Calculated properties

Formula; Symmetry; Method; Hf 5d contribution to N(EF) in states per eV per Hf atom; Pt 5d contribution to N(EF) in states per eV per Pt atom; Cu 3d contribution to N(EF) in states per eV per Cu atom
orthorhombic HfPt2Cu; Pmmn; r2SCAN; 0.59; 0.16; 0.10